Computed values

In6P2As3Sb (#8) / PET-MAD-S 1.6 (machine-learned potential) / transverse speed of sound in a polycrystal 2.198 km/s / elastic Debye temperature 239.4 K
vanadium(III) oxyfluoride (#59) / PBE+D3(BJ) (remark: doubtful) / lattice constant c 5.605 Å / mean spacing of the layers 5.605 Å
sodium chromium disulfide (#164), (11-20) surface plane, slab thickness = 5.3 Å / DFT (PBEsol) / mean distance to the nearest neighbour 2.357 Å / distance between the film's outermost nuclei 3.970 Å / shortest distance between two atoms 2.209 Å
TiSnBa2O6 (#225), neutral vacant Ba site (VBa), 30-atom simulation cell / DFT (r2SCAN) / net spin moment of the cell 2 μB / largest spin moment on one atom 0.137 μB
Mo3Ti2 (#12) / DFT (PBEsol) / formation energy -0.1 eV per atom
Au3Cu5Sn8 (P2/m) / DFT (r2SCAN) (remark: doubtful: the k-mesh, or the interpolation on it, may be too coarse) / lattice constant a 5.210 Å / lattice constant b 4.186 Å / lattice constant c 14.79 Å / β of the conventional cell 90.38 °
tetradymite-type Bi2Te2Se (R-3m) / r2SCAN+D3(BJ) / lattice constant a 4.303 Å / lattice constant c 30.82 Å / density 7.583 g/cm³ / mean distance to the nearest neighbour 3.052 Å / mean spacing of the layers 10.27 Å [experiment: a = 4.28, c = 29.86 Å, density 7.5 g/cm³ (kawazulite)]
delafossite AgInO2 (R-3m), (11-20) surface, 9.9 Å film / LAK / ionization potential 5.3 eV